Compound & Space group & Case & Theory & Remark & Result \\
\hline
SiC & P63mc & interstitial Ni at the Si core of the basal 90° Shockley partial, 4H polytype, Burgers vector 1/3⟨1-100⟩, line along ⟨11-20⟩, glide plane (0001), core structure: glide set, with the single-period reconstruction, one defect per 12.3 Å of line & r2SCAN meta-GGA & - & distance from Ni to its nearest atom (in the bulk, charge 0) 1.98 Å; Löwdin charge of Ni (in the bulk, charge 0) 0.68 e; relaxation volume (in the bulk, charge 0) 8.6 Å³ \\
an extra Ni atom in amorphous ZnSnO3 & - & charge +2, mean over cells' lowest sites & r2SCAN meta-GGA & this method missed its lab check; a learned potential made the glass & distance from Ni to its nearest atom 1.96 Å \\
nickel interstitial in amorphous Zn2SiO4 & - & charge state +3, averaged over the lowest-energy site in each cell & r2SCAN meta-GGA & this method missed its lab check; a learned potential made the glass & distance from Ni to its nearest atom 1.85 Å \\
nickel interstitial in amorphous La2Si2O7 & - & charge state 0, averaged over the lowest-energy site in each cell & r2SCAN meta-GGA & this method missed its lab check; a learned potential made the glass & distance from Ni to its nearest atom 1.80 Å \\
cubic gallium(III) arsenide & F-43m & substitutional Ni on the Ga site at the Ga core of a Lomer dislocation, Burgers vector 1/2⟨110⟩, line along ⟨110⟩, glide plane (001), core structure: 5/7 ring, one defect per 16.0 Å of line & r2SCAN meta-GGA & the crystal between the cell's cores is strongly sheared & distance from Ni to its nearest atom (at the core, charge -1) 2.32 Å; Löwdin charge of Ni (at the core, charge -1) 0.78 e; Hirshfeld moment of Ni (at the core, charge -1) 1.21 μB; distance of its best site from the core's centre (charge -1) 9.0 Å; excess Voronoi volume of its best site in the clean core (charge -1) 1.5 % \\
cubic gallium(III) phosphide & F-43m & nickel on the gallium sublattice at the Ga-core 30° Shockley partial dislocation, Burgers vector 1/6⟨112⟩, line along ⟨110⟩, glide plane (111), core structure: glide set, with its core atoms paired along the line, one defect per 15.4 Å of line & r2SCAN meta-GGA & - & distance from Ni to its nearest atom (at the core, charge 0) 2.16 Å; Löwdin charge of Ni (at the core, charge 0) 0.67 e; Hirshfeld moment of Ni (at the core, charge 0) 0.71 μB; distance of its best site from the core's centre (charge 0) 0.7 Å; excess Voronoi volume of its best site in the clean core (charge 0) 1.9 % \\